Computed values

We ran r2SCAN+rVV10 on a gain peak (mostly the antisymmetric C-H stretch of CH3 bonded to C) in the infrared difference spectrum (after less before, reacting groups only, field normal to the surface, 20 cm-1 line width) of the step Hf-O-H* + ZnEt2 → Hf-O-ZnEt* + C2H6 (earlier: HfCl4 binds at O-H and loses Cl as HCl, then H2O replaces the grafted group's Cl with OH, releasing HCl (three times)) on α-cristobalite SiO2(101) with 4.9 single silanols per nm² (1.6 nm² cell) (remark: such values missed their lab check in r2SCAN+rVV10; the product may have lower forms) and found that its vibrational frequency in the harmonic approximation is 3087 cm-1.
We ran B3LYP-D4/C-PCM on Hf-N scission by HCl at an oxidized Hf nitride surface (aqueous, cluster model HfF₃-NHHf(OH)₃) (pathway with the new ligand coordinating to the metal first, 3 additional explicit waters, preformed etchant complex at 1 mol/L) (remark: this method missed its lab check; the metal has fewer neighbors than in many solids, so may react far more easily than its film; the metal may hold too few waters; ωB97M-V's barriers on metals are below measured ones; forms with a further bridge, which can be much lower, were left out) and found that its free energy rise between the two structures that determine the ωB97M-V barrier (25 °C) is 58.8 kJ/mol.
When interstitial N diffusion in tetragonal zirconium silicate (I4₁/amd) (path: the lowest for long-range travel, charge -3) is calculated with DFT (r2SCAN) (remark: a rival form or path lies close; not checked against measurements), the E_m(ΔV/V_0 = -1.5%, hydrostatic strain) is 1.505 eV, the E_m(ΔV/V_0 = +1.5%, hydrostatic strain) is 1.709 eV, the E_m at -2% biaxial (001) in-plane strain is 1.319 eV, the E_m at +2% biaxial (001) in-plane strain is 1.829 eV, the migration energy at -1% strain under uniaxial stress along [100], most favorable orientation is 1.545 eV and the migration energy at +1% strain under uniaxial stress along [100], most favorable orientation is 1.670 eV.
When the etch reaction NiF2(s) + 2 HI(g) → NiI2(g) + 2 HF(g) of bulk NiF2 (P42/mnm) is calculated with HSE06-D3(BJ)//r2SCAN+rVV10 (remark: only r2SCAN+rVV10 has a lab check's verdict), the overall reaction energy per removed atom is 1.55 eV.
When Mg-Sn co-doped wurtzite GaN with 16.7% Mg and 16.7% Sn on the cation sites (zero pressure, single Ga₃₂Mg₈Sn₈N₄₈ SQS realization, lowest switching path found with all atoms free to move independently, 48 f.u.) is calculated with DFT (PBEsol) (remark: not checked against measurements), the ferroelectric switching barrier is 96.5 meV per formula unit.
When the etch step (*Si)2(*SiH)Si(NH2) + HF(g) + HF(g) → (*Si)2SiF(NH2) + *SiH2 + HF(g) (HF breaking the Si-Si dimer bond, with a second HF as the proton's relay) on NH₂/H-terminated Si(100)-(2×1) (one of each per dimer, all NH₂ on one side of the row) (1.18 nm² slab model) is calculated with transition-state theory on HSE06-D3(BJ)//r2SCAN+rVV10 (remark: r2SCAN+rVV10 missed its lab check on barriers; a higher saddle may lie on the way; the relay never takes the proton), the log10 of the rate constant in s⁻¹ for passage from the adsorbed state through the TS at 25 °C is -18.7, the log10 of the rate constant in s⁻¹ for passage from the adsorbed state through the TS at 250 °C is -4.4 and the log10 of the rate constant in s⁻¹ for passage from the adsorbed state through the TS at 600 °C is 3.4.
When B on Si's site with added H near the interface of nitrided SiO2 on 4H-SiC(11-20) (1.9 Å deep in the 4H-SiC, measured from interface 1) is calculated with TASK (remark: one site in one model; shallow levels aren't counted), the q (stable for all E_F in the 4H-SiC gap) is 0.00 e.
We ran DD-PBE0 on HSE06 geometries on La-site Ni in hexagonal lanthanum oxide (charge +1, spin 2, about Cs symmetry, nucleus: La with 7 O at 2.35 to 2.79 Å, 3.93 Å from the atom with the most spin, mean of 2 alike) (remark: a lower, rearranged state exists) and found that its spin density integrated over the atom's Voronoi cell is 0.005 electrons.